Calculated properties

monoclinic Hf2Ta4Ge3C3 (C2/c, No. 15) by DFT (r2SCAN) → calculated energy gap including spin-orbit interaction 0.00 eV
orthorhombic Sc3Zr3Al2 (Pmmm, No. 47) by DFT (r2SCAN) → net magnetization 0.0 μB/atom
rhombohedral BaRh2Cu (R3m, No. 160) by DFT (r2SCAN) (remark: metallic, and in good metals electrons carry most of the heat) → bulk-to-shear modulus ratio 2.61, speed of longitudinal sound waves 3.99 km s⁻¹, shear-wave speed cs 2.01 km s⁻¹, average sound speed v_avg 2.25 km s⁻¹, T_Debye 237 K, glass limit of κ_lat 0.56 W/(m K)
LiTl2VCl6 (C2/m) by hybrid DFT (HSE06) → calculated smallest valence-to-conduction band separation at the same k-point 2.97 eV, calculated energy gap including spin-orbit interaction 2.83 eV